Formula & Space group & Functional & Remark & Hf$_{2}$S$_{2}$TeSe–Mo$_{2}$S$_{2}$TeSe mixing energy (Imm2 endmembers as reference) [meV/atom] \\
\hline
MoHfS$_{2}$TeSe & Imm2 & DFT-LDA & doubtful: it includes the strain energy of another functional's geometry & 91.02 \\